formula  space group  case  method  remark  result
Pb6Se5  C2/m  In substituting for Pb (site 2 of 2), 1 out of 18  HSE06  doubtful: the cells may differ in a second way, such as a distortion that only some of them made, so their differences needn't come from the stated change  average DOS within approximately ±0.4 eV of the Fermi level 0.159 states/eV per atom
Co3Sn7  Im-3m  Sb substituting for Sn (7-fold site), 1 out of 28  HSE06  -  average DOS within approximately ±0.4 eV of the Fermi level 0.297 states/eV per atom
WRh5  Amm2  -  PBEsol  -  average DOS within approximately ±0.4 eV of the Fermi level 1.027 states/eV per atom
Ag2ZnF5  Cmcm  -  r2SCAN+SOC  -  average DOS within approximately ±0.4 eV of the Fermi level 0.470 states/eV per atom
MgNbPd6  P4/mmm  neutral Pd vacancy defect (next to 4 Mg and 8 Pd), periodic cell with 32 atoms  PBEsol  -  average DOS within approximately ±0.4 eV of the Fermi level 0.508 states/eV per atom
Pd9In2Sb  P4/mmm  neutral In on the Pd site (site 4 of 4), periodic cell with 24 atoms  r2SCAN  -  average DOS within approximately ±0.4 eV of the Fermi level 0.312 states/eV per atom
Si11C  P-4m2  P substituting for Si (site 4 of 6), 1 in 44  HSE06  -  average DOS within approximately ±0.4 eV of the Fermi level 0.111 states/eV per atom
Ti2In5  P4/mbm  -  PBEsol  -  average DOS within approximately ±0.4 eV of the Fermi level 0.672 states/eV per atom
MgLa2Si2  P4/mbm  neutral La vacancy defect, periodic cell with 30 atoms  optB86b-vdW  -  average DOS within approximately ±0.4 eV of the Fermi level 0.570 states/eV per atom
Y6P5As  C2/m  neutral P vacancy defect (site 1 of 3), periodic cell with 36 atoms  PBEsol  -  average DOS within approximately ±0.4 eV of the Fermi level 0.217 states/eV per atom
Sr2Al3Sn  R-3m  Tl substituting for Al, 1 in 12  HSE06  -  average DOS within approximately ±0.4 eV of the Fermi level 0.327 states/eV per atom
FeIr3  Pm-3m  Ge substituting for Fe, 1 in 8  r2SCAN  -  average DOS within approximately ±0.4 eV of the Fermi level 0.871 states/eV per atom; spin polarisation in the vicinity of the Fermi level 21.26 %; total magnetic moment per cell 25.81 Bohr magnetons; highest spin magnetic moment among all atomic sites 3.260 Bohr magnetons
Sn7GeSi6  R3m  -  PBEsol  doubtful: it relaxed to a cell whose proportions differ from the given one's by over 8%  average DOS within approximately ±0.4 eV of the Fermi level 0.183 states/eV per atom
FeNi6Zn  P4/mmm  neutral Ni vacancy defect (next to 4 Fe and 8 Ni), periodic cell with 32 atoms  PBEsol  -  average DOS within approximately ±0.4 eV of the Fermi level 0.954 states/eV per atom; spin polarisation in the vicinity of the Fermi level -36.03 %; total magnetic moment per cell 21.58 Bohr magnetons; highest spin magnetic moment among all atomic sites 2.778 Bohr magnetons
L12 TaCo3  Pm-3m  Re substituting for Co, 1 out of 24  PBEsol  -  average DOS within approximately ±0.4 eV of the Fermi level 1.048 states/eV per atom
Y4IrTe3  Cmmm  neutral Y on the Te site (site 1 of 2), periodic cell with 32 atoms  r2SCAN+SOC  -  average DOS within approximately ±0.4 eV of the Fermi level 0.612 states/eV per atom
La2Ir4ZnGe3  P-4m2  neutral Ir vacancy defect (site 1 of 3), periodic cell with 30 atoms  r2SCAN  -  average DOS within approximately ±0.4 eV of the Fermi level 0.536 states/eV per atom
PaP2  P4/nmm  neutral Pa vacancy, 24-atom cell  HSE06  -  average DOS within approximately ±0.4 eV of the Fermi level 0.322 states/eV per atom
Hf2Zr5C7  R-3m  neutral C vacancy defect (site 2 of 4), periodic cell with 42 atoms  HSEsol  -  average DOS within approximately ±0.4 eV of the Fermi level 0.113 states/eV per atom
WMoS2Te2  P21/m  P substituting for S (next to 3 W), 1 out of 8  r2SCAN+D3(BJ)  -  average DOS within approximately ±0.4 eV of the Fermi level 0.347 states/eV per atom
Sr5Cu3  Fmmm  neutral Sr vacancy defect (4-fold site), periodic cell with 32 atoms  r2SCAN  -  average DOS within approximately ±0.4 eV of the Fermi level 0.673 states/eV per atom
ThBi  Imma  Sb substituting for Bi (next to 4 Bi and 8 Th), 1 out of 16  N12  -  average DOS within approximately ±0.4 eV of the Fermi level 1.137 states/eV per atom
TiAl (titanium aluminide)  P3m1  Hf substituting for Ti (site 1 of 5), 1 out of 20  HSE06  -  average DOS within approximately ±0.4 eV of the Fermi level 0.605 states/eV per atom
Fe2Si  P-3m1  Os substituting for Fe (next to 8 Fe), 1 in 24  HSE06  -  average DOS within approximately ±0.4 eV of the Fermi level 0.391 states/eV per atom; spin polarisation in the vicinity of the Fermi level -34.53 %; total magnetic moment per cell 55.43 Bohr magnetons; highest spin magnetic moment among all atomic sites 3.063 Bohr magnetons
CaLa3Pd12  P4/mmm  neutral B interstitial, 32-atom cell  r2SCAN  -  average DOS within approximately ±0.4 eV of the Fermi level 0.280 states/eV per atom
TiTa3W2N6  P3m1  P substituting for N (site 4 of 6), x_P = 16.7%  WC  -  average DOS within approximately ±0.4 eV of the Fermi level 0.393 states/eV per atom; total magnetic moment per cell 0.000 Bohr magnetons; highest spin magnetic moment among all atomic sites 0.000 Bohr magnetons
Zr10Ti2PdIn3  Pmm2  far pair  HSEsol  -  average DOS within approximately ±0.4 eV of the Fermi level 0.842 states/eV per atom
ZrWN  P4/nmm  -  HSE06  -  average DOS within approximately ±0.4 eV of the Fermi level 0.709 states/eV per atom
Pd8Si  I4/mmm  -  r2SCAN  -  average DOS within approximately ±0.4 eV of the Fermi level 0.946 states/eV per atom
ScCu9Ga2  C2/m  -  BLYP  -  average DOS within approximately ±0.4 eV of the Fermi level 0.464 states/eV per atom
K2TaRuO6  Fm-3m  Ti substituting for Ta, 1 in 4  LDA  not the ground state; doubtful  average DOS within approximately ±0.4 eV of the Fermi level 0.445 states/eV per atom; spin polarisation in the vicinity of the Fermi level 10.47 %; total magnetic moment per cell 4.162 Bohr magnetons; highest spin magnetic moment among all atomic sites 0.726 Bohr magnetons
NbO (niobium monoxide)  Pm-3m  Rh substituting for Nb, x_Rh = 16.7%  optB88-vdW  -  average DOS within approximately ±0.4 eV of the Fermi level 0.398 states/eV per atom